Calculated properties

| crystal | space group | method | remark | energy of mixing from ZnRh2O4 and MgRh2O4 in the Fd-3m structure [meV/atom] |
|---|---|---|---|---|
| cubic ordered Mg₀.₅Zn₀.₅Rh₂O₄ | F4̄3m | LDA (VWN) | doubtful: it includes the strain energy of another functional's geometry | -1.795 |